crystal & case & method & remark & isotropic C-13 hyperfine coupling of the atom with the largest spin density, charge state -1 [MHz] \\
\hline
interstitial O near the interface of SiO2 on 4H-SiC(11-20) & 0.8 Å into the amorphous SiO2 from interface 1, bonded to 2 Si at charge 0, bonded to 2 Si at charge -2 & HSE06 & one site in one model; its rebonding leaves an atom further out short of a bond; its depth differs with its charge; this method missed its lab check & 96.2 \\